Experiment gives unstrained Ag (Fm-3m) an electron–phonon coupling constant of 0.11 (tunnelling). PBEsol gives metallic silver (Ag) (-2% strain applied along the [110] axis) a λep of 0.122 and an electron mean free path λ (300 K) of 53.72 nm. r2SCAN gives MgSc3O [Pmmm] a λep of 0.254 and an electron mean free path λ (300 K) of 6.415 nm. Measurements on Mo (bcc, Im-3m) find an electron–phonon coupling constant of 0.41 (by McMillan's formula, Coulomb pseudopotential taken as 0.13). PBEsol gives Mo [Im-3m] (-1.6% biaxial strain in the (110) plane) a λep of 0.423 and an electron mean free path λ (300 K) of 13.08 nm. r2SCAN predicts that Ta3W [P2/m] has a λep of 0.648 and an electron mean free path λ (300 K) of 5.250 nm.